(010)-oriented BrHORb₂ surface (space group P2₁/m, no. 11), 11.0 Å thick layer by HISS -> calculated direct band gap 5.065 eV
Bi₅SbTe₉ (space group P3m1, no. 156), Zr substitutional on Bi (site 4 of 5), 1 out of 15 by r2SCAN+D3(BJ)-ATM (remark: doubtful: the moment doesn't fit the electron count, so bands are partly filled on this k-mesh) -> total magnetization of the cell 0.869 μB, highest spin magnetic moment among all atomic sites 0.486 μB
Al₉SrY₂ (space group R3̄m, no. 166), K substitutional on Sr, 1 out of 4 by r2SCAN -> substitution energy E_sub 1.37 eV
β-K2SO4-type barium orthosilicate, Sb substitutional on Si, 1 out of 4 by PBEsol -> total magnetization of the cell 1 μB, highest spin magnetic moment among all atomic sites 0.225 μB
GaMgScSe₄ (space group P222, no. 16) by PBEsol -> K0 34 GPa
(101)-oriented TiZn₃Zr₂ surface (space group P4/mmm, no. 123), 12.2 Å thick layer by PET-MAD-S 1.6 (machine-learned potential) -> specific surface energy 2.06 J/m²
(112̄0)-oriented Co₃Ni surface (space group R3̄m, no. 166), 4.9 Å thick layer by MEAM (force field) -> specific surface energy 2.03 J/m²
C₅Hf₄V, slab cut parallel to the (001) plane, around 11 Å thick, {100} surface in the parent cubic setting, substitutional B on the outermost C sites by PBEsol -> calculated E_gap 0.00 eV
BaCa₂LaNi (space group P4/mmm, no. 123), neutral Ba vacancy, 30-atom supercell, referenced to the pure elements by HSE06 (remark: doubtful: it includes the strain energy of another functional's geometry) -> formation energy 0.96 eV
aluminum oxide (Al₂O₃) (space group Pbcn, no. 60), Mo substitutional on Al, 6.25% Mo substitution by HSE06 -> lattice parameter a 7.051 angstrom, b 4.837 angstrom, c-axis length 4.969 angstrom, average distance from the impurity site to the 6 nearest atoms 2.069 angstrom, per-atom volume change ΔV/V0 2.413 %
(010)-oriented IrPdSi₂ surface (space group P2₁/m, no. 11), 3.5 Å thick layer by PET-OMat-S (machine-learned potential) -> specific surface energy 1.50 J/m²
AlHO₄Sr₃ (space group I4/mcm, no. 140), neutral Sr vacancy (10-fold site), periodic cell with 36 atoms by vdW-DF-C09 (remark: doubtful: the moment doesn't fit the electron count, so bands are partly filled on this k-mesh) -> total magnetization of the cell 1.778 μB, highest spin magnetic moment among all atomic sites 0.159 μB
CoIr₅La₂Rh₄ (space group Immm, no. 71) by MACE-MPA-0 (machine-learned potential) (remark: doubtful: the cell and its end members may not have kept one structure) -> excess enthalpy over a mechanical mixture of P6/mmm LaIr₃Rh₂ and P6/mmm LaCo₃Rh₂ -13.00 meV atom⁻¹
Ga₅In₃Se₄Te₄ (space group Pm, no. 6), neutral antisite Se on the Te sublattice (site 4 of 4), periodic cell with 32 atoms by r2SCAN+D3(BJ) -> mean radial displacement of the defect's first coordination shell (positive outward) -0.066 angstrom, largest atomic shift in the host crystal 0.067 angstrom
(101)-oriented Co₂Rh surface (space group P4/nmm, no. 129), 10.0 Å thick layer by HSE06 (remark: doubtful) -> work function φ 4.22 eV
As₄Nb₃Se₄Ta (space group C2, no. 5) by HSE06 -> atomic volume 18.6 Å3/atom
Br₆MgSc₂ (space group C2/m, no. 12) by HSE06+D3(BJ) -> DOS near EF (about ±0.4 eV) 0.388 states/eV per atom
LaZnAl2Si (space group I4mm), Sr substituting for La, 1 in 9 by PBEsol -> DOS near EF (about ±0.4 eV) 0.439 states/eV per atom
(100)-oriented NbPdTa surface (space group P4/nmm, no. 129), 4.9 Å thick layer by HSEsol+SOC (remark: doubtful: it includes the strain energy of another functional's geometry) -> specific surface energy 2.81 J/m²
MnTaTe₂ (space group P2₁/c, no. 14), two-dimensional structure, 1 ML by r2SCAN+D3(BJ) (remark: doubtful) -> cleaving energy -0.27 J/m²
Ti2FeIr2PdAl2 (space group P-4m2), Ag substituting for Ir (8-fold site), 1 in 8 by r2SCAN -> substitution energy E_sub 2.71 eV
ScMo5 (space group Cmmm) by r2SCAN -> lattice parameter a 4.460 angstrom, b 9.673 angstrom, c-axis length 4.507 angstrom
ordered Al₀.₆Ga₀.₄P (space group Imm2, no. 44) by r2SCAN -> Debye temperature from elastic constants 510.4 K
K₃Nb₂O₉Ti (space group P3̄m1, no. 164), neutral O vacancy (next to 1 Nb and 1 Ti), 30-atom supercell, referenced to the pure elements by HSE06 (remark: doubtful: it includes the strain energy of another functional's geometry) -> formation energy -2.25 eV
YNi4GaAl2 (space group R-3m), (10-10) surface, 5.8 Å film by HSEsol -> DOS near EF (about ±0.2 eV) 0.365 states/eV per atom
Nb₃Ru, slab cut parallel to the (010) plane, around 9 Å thick, {110} surface in the parent cubic setting, substitutional Ta on the outermost Nb sites by PBEsol -> avg. NN distance rNN 2.675 angstrom, thickness d from the bottommost to the topmost atom 6.767 angstrom, distance from a substituted site to the nearest host atom in the film 2.634 angstrom
(010)-oriented Ag₆Ga₅Zn surface (space group C2/m, no. 12), 8.7 Å thick layer by PBEsol -> DOS near EF (about ±0.2 eV) 0.352 states/eV per atom
FKNb₂O₆Sr (space group Immm, no. 71) by HSE06 -> calculated widest band gap in the vicinity of the Fermi level 3.397 eV, calculated energy gap between occupied and unoccupied states 3.397 eV
dicalcium silicate (Ca₂SiO₄) (space group C2/c, no. 15), (001) slab, 8.9 Å thick layer by HISS (remark: doubtful: it includes the strain energy of another functional's geometry) -> specific surface energy 0.77 J/m²
(110)-oriented Sc₄Y surface (space group I4/m, no. 87), 20.7 Å thick layer by LDA -> calculated E_gap 0.00 eV
InGa3P2As2 (space group R3m), neutral As-on-P antisite (site 3 of 4), 48-atom cell by r2SCAN -> mean radial displacement of the defect's first coordination shell (positive outward) 0.061 angstrom, largest atomic shift in the host crystal 0.062 angstrom
(010)-oriented CoNi₂Si₅V surface (space group Imm2, no. 44), 7.6 Å thick layer by SevenNet-l3i5 (machine-learned potential) -> specific surface energy 1.57 J/m²